crystal	space group	system	functional	result
Ta5Mo2	R-3m	Zr substituting for Ta (next to 4 Mo and 10 Ta), 2.5% Zr	r²SCAN+SOC	DOS within ~0.4 eV of E$_{F}$ 0.906 states/eV per atom
Nb$_{4}$W$_{2}$RuCu	R-3m	substitutional Ta impurity at the W site (TaW), 1 in every 8 substituted	r²SCAN	DOS within ~0.4 eV of E$_{F}$ 0.555 states/eV per atom
Ag$_{2}$ZnIn	I4/mmm	-	r²SCAN	DOS within ~0.4 eV of E$_{F}$ 0.276 states/eV per atom
Fe4RhPt	F-43m	-	HSE06	DOS within ~0.4 eV of E$_{F}$ 0.449 states/eV per atom; near-E$_{F}$ spin polarization -54.95 %; maximum atom-resolved spin moment 3.128 Bohr magnetons
AlB3PSb3	Pm	-	HSE06	DOS within ~0.4 eV of E$_{F}$ 0.155 states/eV per atom
La2AgSi3	Fmmm	neutral Si vacancy (site 1 of 2), 24-atom cell	optB88-vdW	DOS within ~0.4 eV of E$_{F}$ 0.565 states/eV per atom
Sc$_{5}$Ir$_{6}$Sn	C2/m	substitutional Nb impurity at the Sc site (NbSc) (site 2 of 3), 1 in every 10 substituted	r²SCAN+SOC	DOS within ~0.4 eV of E$_{F}$ 0.302 states/eV per atom
Pd$_{7}$InSb$_{2}$As$_{2}$	C2/m	neutral Sb interstitial (Sb$_{i}$), periodic cell with 48 atoms	HSE06	DOS within ~0.4 eV of E$_{F}$ 0.274 states/eV per atom
NiAs-type TiS	-	substitutional Bi impurity at the Ti site (BiTi), 1 in every 18 substituted	TM	DOS within ~0.4 eV of E$_{F}$ 0.655 states/eV per atom
Co$_{2}$B	I4/mcm	substitutional Si impurity at the Co site (SiCo), doped with 6.25% silicon	OFR2	DOS within ~0.4 eV of E$_{F}$ 0.864 states/eV per atom; near-E$_{F}$ spin polarization -44.37 %; cell spin magnetic moment 12.98 Bohr magnetons; maximum atom-resolved spin moment 1.281 Bohr magnetons
Sr$_{2}$NiZn$_{3}$Ga$_{4}$	C222	substitutional Hg impurity at the Ga site (HgGa) (site 1 of 3), 1 in every 12 substituted	r²SCAN+SOC	DOS within ~0.4 eV of E$_{F}$ 0.449 states/eV per atom
TaNb$_{2}$VN$_{4}$	P-6m2	neutral Nb on the vanadium site (Nb$_{V}$), periodic cell with 32 atoms	GGA-PBEsol	DOS within ~0.4 eV of E$_{F}$ 0.167 states/eV per atom